Simulation summary

Task: estimate the r2SCAN+rVV10 result for Pt(111) [Fm-3m] grown on Te2SO7(110) [Pmn21] (remark: this method failed a lab check: work of separation).
Answer: work per unit area to separate the interface into two free surfaces 0.946 J/m^2

Q: What does r2SCAN+rVV10 give for the Li2O(111)–Pt(111) interface (remark: this method failed a lab check: a work of adhesion's change between two substrates)?
A: The reversible work per unit area to separate the interface into two free surfaces is 0.860 J/m^2, the work of adhesion (lesser of the work of separation and twice the metal surface energy) is 0.860 J/m^2 and the wetting angle θ is 126 degrees.

Task: estimate the r2SCAN+rVV10 result for TiN(100) [Fm-3m] grown on CaMg2Bi2(10-11) [P-3m1] (remark: this method failed a lab check: work of separation).
Answer: work per unit area to separate the interface into two free surfaces 0.722 J/m^2

Q: What does r2SCAN+rVV10 give for Te3SeO8(001) [P-1] grown on Ge(110) [Fd-3m]?
A: The work per unit area to separate the interface into two free surfaces is 0.224 J/m^2, the closest atomic contact across the interface is 2.01 Å and the interface dipole is -1.16 eV.

Q: What does r2SCAN+rVV10 give for Ag(111) on WO3(010) (monoclinic tungsten trioxide structure) (remark: this method failed a lab check: a work of adhesion's change between two substrates)?
A: The reversible work per unit area to separate the interface into two free surfaces is 0.630 J/m^2, the work of adhesion (lesser of the work of separation and twice the metal surface energy) is 0.628 J/m^2 and the wetting angle θ is 120 degrees.

Task: estimate the r2SCAN+rVV10 result for NdS(100) [Fm-3m] grown on ZnTe(100) [F-43m] (remark: this method failed a lab check: work of separation).
Answer: work per unit area to separate the interface into two free surfaces 0.624 J/m^2

Q: What does r2SCAN+rVV10 give for Pt(111) [Fm-3m] grown on Be(0001) [P63/mmc]?
A: The work per unit area to separate the interface into two free surfaces is 4.82 J/m^2, the closest atomic contact across the interface is 2.17 Å and the Φ(Pt) − Φ(Be) is 0.377 eV.

Q: What does r2SCAN+rVV10 give for Y2C(0001) [R-3m] grown on BiOF(001) [P4/nmm], lattice match 2 (remark: this method failed a lab check: work of separation)?
A: The work per unit area to separate the interface into two free surfaces is 2.83 J/m^2.

Q: What does r2SCAN+rVV10 give for Mo2N(001) [I41/amd] grown on BeS(100) [F-43m] (remark: this method failed a lab check: work of separation)?
A: The work per unit area to separate the interface into two free surfaces is 1.77 J/m^2.

Task: estimate the r2SCAN+rVV10 result for Au(111) [Fm-3m] grown on Mg4Ta2O9(0001) [P-3c1], lattice match 2 (remark: this method failed a lab check: work of separation).
Answer: work per unit area to separate the interface into two free surfaces 0.731 J/m^2

Q: What does r2SCAN+rVV10 give for the SnO2-terminated BaSnO3(001)–Pb(111) interface (remark: this method failed a lab check: a work of adhesion's change between two substrates)?
A: The reversible work per unit area to separate the interface into two free surfaces is 0.860 J/m^2, the work of adhesion (lesser of the work of separation and twice the metal surface energy) is 0.856 J/m^2 and the wetting angle θ is 32.9 degrees.

Task: estimate the r2SCAN+rVV10 result for MoO3(100) [Pnma] grown on VS4(11-1) [C2/c].
Answer: work per unit area to separate the interface into two free surfaces 0.218 J/m^2, closest atomic contact across the interface 2.85 Å and interface dipole 1.46 eV

Task: estimate the r2SCAN+rVV10 result for P63/mmc Ti2AlC(0001) on I4/mcm W5Si3(101).
Answer: work per unit area to separate the interface into two free surfaces 4.50 J/m^2, closest atomic contact across the interface 2.47 Å and Φ(Ti2AlC) − Φ(W5Si3) -0.139 eV

Q: What does r2SCAN+rVV10 give for Fm-3m MgO(100) on Pnma CaH2(001)?
A: The work per unit area to separate the interface into two free surfaces is 0.859 J/m^2, the closest atomic contact across the interface is 2.05 Å and the interface dipole is 0.0433 eV.

Q: What does r2SCAN+rVV10 give for MoS2(0001) [P63/mmc] grown on GeO2(100) [P42/mnm], lattice match 2?
A: The work per unit area to separate the interface into two free surfaces is 0.308 J/m^2, the closest atomic contact across the interface is 3.07 Å and the interface dipole is -0.292 eV.

Q: What does r2SCAN+rVV10 give for TiO2(110) [P42/mnm] grown on MgTe2O5(110) [Pbcn]?
A: The work per unit area to separate the interface into two free surfaces is 0.679 J/m^2, the closest atomic contact across the interface is 1.95 Å and the interface dipole is 0.392 eV.

Task: estimate the r2SCAN+rVV10 result for YN(100) [Fm-3m] grown on SnTe(100) [Fm-3m].
Answer: work per unit area to separate the interface into two free surfaces 0.757 J/m^2, closest atomic contact across the interface 2.25 Å and interface dipole -1.25 eV

Q: What does r2SCAN+rVV10 give for Ge(100) [Fd-3m] grown on CaZrO3(010) [Pnma]?
A: The work per unit area to separate the interface into two free surfaces is 1.17 J/m^2, the closest atomic contact across the interface is 1.87 Å and the interface dipole is 1.22 eV.

Task: estimate the r2SCAN+rVV10 result for Im-3m Li(100) on Pm-3m SrHg(100), fit 2.
Answer: work per unit area to separate the interface into two free surfaces 1.41 J/m^2, closest atomic contact across the interface 2.51 Å and Φ(Li) − Φ(SrHg) -0.810 eV

Q: What does r2SCAN+rVV10 give for FeNi3(111) [Pm-3m] grown on TaN(11-20) [P-6m2]?
A: The work per unit area to separate the interface into two free surfaces is 3.85 J/m^2, the closest atomic contact across the interface is 1.94 Å and the Φ(FeNi3) − Φ(TaN) is 0.381 eV.

Q: What does r2SCAN+rVV10 give for AgCl(100) [Fm-3m] grown on Ge(110) [Fd-3m], lattice match 2?
A: The work per unit area to separate the interface into two free surfaces is 0.779 J/m^2, the closest atomic contact across the interface is 2.35 Å and the interface dipole is 0.269 eV.

Task: estimate the r2SCAN+rVV10 result for Cu(001) on ZnF2(110) (rutile structure) (remark: this method failed a lab check: a work of adhesion's change between two substrates).
Answer: reversible work per unit area to separate the interface into two free surfaces 0.780 J/m^2, work of adhesion (lesser of the work of separation and twice the metal surface energy) 0.780 J/m^2 and wetting angle θ 128 degrees

Q: What does r2SCAN+rVV10 give for Cmcm TlI(010) on P63/mmc MoSe2(0001)?
A: The work per unit area to separate the interface into two free surfaces is 0.314 J/m^2, the closest atomic contact across the interface is 3.51 Å and the interface dipole is -0.108 eV.

Task: estimate the r2SCAN+rVV10 result for BaF2(110) [Fm-3m] grown on PbS(100) [Fm-3m], lattice match 2.
Answer: work per unit area to separate the interface into two free surfaces 0.497 J/m^2, closest atomic contact across the interface 2.90 Å and interface dipole -1.15 eV